Computed values

Crystal & Space group & Method & Remark & Result \\
\hline
LiSbS$_2$ & R$\bar{3}$ & HSE & - & calculated smallest direct gap 2.35 eV; calculated band gap including spin-orbit coupling 1.92 eV; calculated direct band gap with SOC 2.34 eV \\
Hg$_2$CdSe$_3$ & Cc & HSE & - & calculated smallest direct gap 0.37 eV; calculated band gap including spin-orbit coupling 0.25 eV; calculated direct band gap with SOC 0.25 eV \\
Cs$_2$NaAlBr$_6$ & P$\bar{3}$m1 & HSE & - & calculated smallest direct gap 4.42 eV; calculated band gap including spin-orbit coupling 4.39 eV \\
Li$_2$PbIrO$_6$ & R3 & HSE & - & calculated smallest direct gap 1.39 eV \\
Tl$_2$NdTbS$_4$ & P2/m & HSE & 4f levels left out & calculated smallest direct gap 2.24 eV; calculated band gap including spin-orbit coupling 2.10 eV; calculated direct band gap with SOC 2.22 eV \\
LiTaS$_3$ & C2/m & HSE & - & calculated smallest direct gap 1.80 eV; calculated band gap including spin-orbit coupling 1.72 eV; calculated direct band gap with SOC 1.79 eV \\
LaAu2(SO4)4 & C2/m & HSE & - & calculated smallest direct gap 2.12 eV; calculated band gap including spin-orbit coupling 2.00 eV \\
Tl3Cd2SnF9 & P-3m1 & HSE & - & calculated smallest direct gap 3.18 eV; calculated band gap including spin-orbit coupling 2.99 eV; calculated direct band gap with SOC 2.99 eV \\
Li$_3$Ni$_3$MnO$_8$ & P$\bar{1}$ & HSE & - & calculated smallest direct gap 2.15 eV \\
Cu$_2$Mg$_3$Cl$_8$ & C2/m & HSE & - & calculated smallest direct gap 4.68 eV; calculated band gap including spin-orbit coupling 4.62 eV \\
Mn$_2$Ti$_3$Nb(PO$_4$)$_6$ & R3 & HSE & - & calculated smallest direct gap 1.35 eV \\
ordered RbPbAs$_{0.5}$P$_{0.5}$ & P3m1 & HSE & - & calculated smallest direct gap 0.93 eV; calculated band gap including spin-orbit coupling 0.56 eV; calculated direct band gap with SOC 0.63 eV \\
C$_{20}$H$_{24}$Cd$_2$Cl$_4$N$_2$O$_4$ & P$\bar{1}$ & HSE & - & calculated smallest direct gap 2.92 eV; calculated band gap including spin-orbit coupling 2.89 eV \\
Sr$_8$P$_5$Cl & I$\bar{4}$ & r²SCAN+rVV10 & - & calculated smallest direct gap 1.83 eV \\
LaNpN$_2$Te & Cmcm & HSE & - & calculated smallest direct gap 1.16 eV \\
K$_2$NiP$_2$ & Cmcm & HSE & - & calculated smallest direct gap 1.87 eV; calculated band gap including spin-orbit coupling 1.85 eV \\